| formula | space group | system | measured | functional | remark | result |
|---|---|---|---|---|---|---|
| hexagonal Cs1 Sb1 Sn1 | P63mc, #186 | temperature: 600, bands: hse06, carriers: holes, doping: 19 | - | perturbation theory (r²SCAN) | - | electronic permittivity, as AMSET was given it 9.9 |
| trigonal Al7 N8 Y1 | P3m1, #156 | - | - | r²SCAN | - | volume 11.3 Å³/atom |
| hexagonal ordered W0.5Mo0.5SeS | P-6m2, #187 | temperature: 300 | - | r²SCAN+rVV10 | - | lattice thermal conductivity in its best direction at 300 K by the Boltzmann equation in r2SCAN 88.11 W/(m K); mean lattice thermal conductivity with one isotope of each element at 300 K by the Boltzmann equation in r2SCAN 69.60 W/(m K); share of the heat-carrying phonons' scattering that is by four-phonon collisions at 300 K by the Boltzmann equation in r2SCAN 3.0 %; free path beyond which half of the heat is carried at 300 K by the Boltzmann equation in r2SCAN 215.5 nm; lattice thermal conductivity along a at 300 K by the Boltzmann equation in r2SCAN 88.11 W/(m K); lattice thermal conductivity along b at 300 K by the Boltzmann equation in r2SCAN 88.11 W/(m K) |
| AlN | Pbam | - | AlN (P63mc): formation enthalpy -76.5 kcal/mol (298 K) | r²SCAN | - | formation energy -1.62 eV/atom |
| tetragonal In8 O11 Sc2 | I4/m, #87 | - | - | r²SCAN | - | density 5.29 g/cm³; energy above competing phases 59 meV/atom; cohesive energy 4.82 eV/atom |
| Pb2Re2O9 | P-1 | - | - | r²SCAN | - | volume 18.7 Å³/atom |
| Na2Sn2S3 | Cm | - | - | r²SCAN | - | formation energy -0.89 eV/atom |
| rhombohedral ordered K2SnSbBr0.5Cl0.5 | R3m, #160 | temperature: 600, bands: hse06, carriers: electrons, doping: 19 | - | strained cells' levels (r²SCAN, without spin-orbit coupling) | - | electrons' deformation potential 4.7 eV |
| tetragonal Ge1 Li2 P2 | I-42d, #122 | (112)-oriented surface | - | r²SCAN | may be polar | surface energy 0.58 J/m2 |
| monoclinic Hf2 O6 Th1 | C2/m, #12 | (10-1)-oriented surface | - | r²SCAN | - | surface energy 0.96 J/m2 |
| tetragonal O4 Se1 Te1 | P42/m, #84 | - | O4 Se1 Te1 (Cc): density 4.927 g/cm³ (X-ray diffraction) | r²SCAN+D4 | - | density 4.92 g/cm³ |
| triclinic B1 C2 F13 O1 Se1 | P1, #1 | (100)-oriented surface | - | r²SCAN+D4 | - | surface energy 0.07 J/m2 |